Simulation summary

Calculations on the Bi2CaO6(11-20) surface (P-31m, no. 162) (8.3 Å film) with HISS yield a calculated smallest direct gap of 3.049 eV. Calculations on the HgCs2ClBr3(100) surface (Immm, no. 71) (10.9 Å film) with LDA yield a calculated smallest direct gap of 1.961 eV. Calculations on AgK4Cl5 (I4, no. 79) with PBEsol yield a calculated smallest direct gap of 3.104 eV. Calculations on the (11-20) surface of ZnAlPS (R3m) (13.4 Å film) with HSE06 yield a calculated smallest direct gap of 2.826 eV. With PBEsol+D3(BJ), we obtain for MgLa2SiO6 (I4/m) a calculated smallest direct gap of 3.619 eV. Calculations on the CaBaAsF(101) surface (P4/nmm, no. 129) (8.4 Å film) with PBEsol+D3(BJ) (remark: doubtful: the cells may differ in a second way, such as a distortion that only some of them made, so their differences needn't come from the stated change) yield a calculated smallest direct gap of 1.478 eV. With r²SCAN, we obtain for CsBF4 (Pnma) a calculated smallest direct gap of 8.741 eV. With HSE06, we obtain for the (11-20) surface of Ge3SeTe2 (P3m1) (4.1 Å film) a calculated smallest direct gap of 1.515 eV.